Computed values

Formula & Case & Method & Remark & Core-level Ga 2p binding-energy shift (relative to its element's mean in the defect-free film) [eV] \\
\hline
glassy InGaZnO4 & Ga atom (with a share of the trapped electrons; neighbours O at 1.81, 1.83 and 1.96 Å; nearest metal Ga at 2.60 Å; 1.56 Å from the defect) at an O vacancy (charge 0; the missing O was bonded to 2 Ga and 1 Zn; nearest metals Ga at 1.6 Å, Ga at 1.6 Å, Zn at 2.0 Å, Zn at 3.8 Å and In at 3.8 Å) & HSE06 ΔSCF on r2SCAN geometries & not checked against measurements; a learned potential made the glass & -0.05 \\